formula & symmetry & theory & remark & enthalpy of mixing ΔH$_{mix}$ from the R3c end members InAlS$_{3}$ and GaAlS$_{3}$ [meV atom⁻¹] \\
\hline
ordered In$_{0.5}$Ga$_{0.5}$AlS$_{3}$ & R3, no. 146 & WC & doubtful: it includes the strain energy of another functional's geometry & 4.354 \\